Computed values

Q: What does r2SCAN meta-GGA give for the Y-Ir-Cu-Ga compound Y₂Ir₃CuGa₄ (P-4m2, #115)?
A: The bulk modulus is 140 GPa.

Task: estimate the r²SCAN+rVV10 result for Hg₃SiS₂F₆ (P-3m1, #164) (remark: elastically unstable).
Answer: ρ_calc 6.59 g/cc
In the lab, Hg3SiS2F6 (β, hexagonal) shows a density of 6.73 g/cm³ (direct experimental density).